Computed values

crystal; case; functional; remark; stable charge state across the band gap of monolayer MoS₂ [e]
O vacancy near the interface of amorphous Al₂O₃ on one-layer MoS₂; interface 2, depth 5.3 Å into a-Al₂O₃, 3 aluminum neighbors; r2SCAN+rVV10; "one site in one model; shallow levels aren't counted; a nearby site is lower; a lower state of another sort isn't counted; a lower structure may be missing"; 2